1. amorphous oxide with a metal composition of In:Ga:Zn = 4:2:3, In atom (bonded to 6 O at 2.11 to 2.26 Å), defect-free, melt-quenched sample 2: r2SCAN with semicore states (remark: such values missed their lab check, which had only other elements; a learned potential made the glass) nuclear quadrupole interaction constant C_Q(¹¹⁵In) -170 MHz
2. gas-phase dissociation Mg(OMe)2 → Mg(OMe) + OCH3: r2SCAN-D4//ωB97X-D3(BJ) (remark: not checked against measurements) D_0 3.75 eV